First-principles data

We ran PET-OMAD-S (machine-learned potential) on the (010) face of Ga3AlP2As2 (Cm, monoclinic) (7.9 Å thick) and found that its E_surf is 0.76 J/m2. When the (010) face of ScVB2 (P21/m, monoclinic) (7.6 Å thick) is calculated with PBE (remark: doubtful: it includes the strain energy of another functional's geometry), the E_surf is 2.58 J/m2.